DFT results

With r2SCAN meta-GGA, we obtain for AgCaSr<sub>2</sub>Ba [No. 123] a modulus of the strontium nuclear quadrupole coupling e²Qq/h of 56.1 MHz, a highest NQR transition frequency for Sr of 9.35 MHz, a calcium electric field gradient (V<sub>zz</sub>) of -3.68 ×10²¹ V/m², a quadrupole asymmetry parameter for calcium of 0.00, a modulus of the calcium nuclear quadrupole coupling e²Qq/h of 3.63 MHz and a highest NQR transition frequency for Ca of 0.778 MHz.
With r2SCAN meta-GGA, we obtain for Ir<sub>2</sub>MoV [No. 123] an iridium electric field gradient (V<sub>zz</sub>) of 5.10 ×10²¹ V/m² and a quadrupole asymmetry parameter for iridium of 0.62.
With r2SCAN meta-GGA, we obtain for the 197Au Mössbauer spectrum of AuAgLa<sub>3</sub> [No. 63] a Mössbauer quadrupole splitting of gold of -0.36 mm/s, a gold electric field gradient (V<sub>zz</sub>) of -3.33 ×10²¹ V/m² and a quadrupole asymmetry parameter for gold of 0.23.
Calculations on a N interstitial in beta-germanium(IV) nitride [No. 176] with r2SCAN with HSE06 band edges (remark: further charges may be stable) yield a trap depth E<sub>c</sub> − E<sub>t</sub> (0/−) of 1.45 eV.